DFT results

Formula, Symmetry, Functional, Result
KNaO, P4/nmm, r²SCAN, net magnetic moment 0.0 μB/atom
"MoS2: monolayer MoS2 with 1 Mo and 3 Si added, structure 819b45", -, r²SCAN, energy from the start -3.62 eV